tetragonal Zr4InGe7 (#119) by r2SCAN meta-GGA → calculated band gap 0.0 eV